Calculated properties

[RPBE] AcRhZn [Pnma, No. 62], (210)-oriented surface (remark: on (210), nearest to Ac and Rh): RPBE energy of CH4 fragments coadsorbed on neighboring sites = 0.70 eV
[RPBE] L21 Pd2HfAl, (110)-oriented surface: RPBE energy of CH4 fragments coadsorbed on neighboring sites = -0.01 eV
[RPBE] TbZrNi2Sb2 [P-4m2, No. 115], (001)-oriented surface: RPBE energy of CH4 fragments coadsorbed on neighboring sites = -0.61 eV
[RPBE] AcPd2Al3 [Cmcm], (100) surface: RPBE energy of CH4 fragments coadsorbed on neighboring sites = 0.22 eV
[RPBE] ThZrSb [I4/mmm, No. 139], (001)-oriented surface: RPBE energy of CH4 fragments coadsorbed on neighboring sites = -0.11 eV
[RPBE] Th2InGe2 [P4/mbm, No. 127], (100)-oriented surface: RPBE energy of CH4 fragments coadsorbed on neighboring sites = 0.33 eV
[RPBE] MgIr2B2 [Fddd, No. 70], (111)-oriented surface: RPBE energy of CH4 fragments coadsorbed on neighboring sites = 0.30 eV
[RPBE] MgRhCu4 [Cmmm, No. 65], (131)-oriented surface: RPBE energy of CH4 fragments coadsorbed on neighboring sites = 0.48 eV
[RPBE] PrZrN2 [R-3m], (10-14) surface: RPBE energy of CH4 fragments coadsorbed on neighboring sites = 0.57 eV
[RPBE] LaIrGa2Si [I4mm, No. 107], (112)-oriented surface: RPBE energy of CH4 fragments coadsorbed on neighboring sites = 0.20 eV
[RPBE] TbRhTl [P-62m, No. 189], (11-21)-oriented surface: RPBE energy of CH4 fragments coadsorbed on neighboring sites = 0.80 eV
[RPBE] ThMnGe [P4/nmm], (001) surface: RPBE energy of CH4 fragments coadsorbed on neighboring sites = 0.95 eV